rev-vdW-DF2 run on antiparallel bilayer of GaSe-type AlS on HfS2 midway between AbC AccA and AbC BaaB stacking, site letters run upward, cations lowercase and anions uppercase, layers constrained to equal in-plane lattice constants (remark: not checked against measurements) finished: energy relative to AbC AccA stacking = 18.26 meV per unit cell, interlayer spacing d (between the facing atomic planes) = 3.177 Å, electrostatic potential step Δφ across the slab (vacuum above minus below) = 56.0 mV
r²SCAN+rVV10 run on bilayer of GaSe-type GaInS2 (S-In-Ga-S from the bottom) on ZrS2 with its upper layer shifted 5/12 of the cell's long diagonal from AbC CbbC stacking, notation read upward, anions as capital letters, coherently strained to a shared lattice, AbC-AccA at 1/3 (remark: not checked against measurements) finished: energy relative to AbC AccA stacking = 9.23 meV per unit cell, interlayer spacing d (between the facing atomic planes) = 3.103 Å, electrostatic potential step Δφ across the slab (vacuum above minus below) = 427.7 mV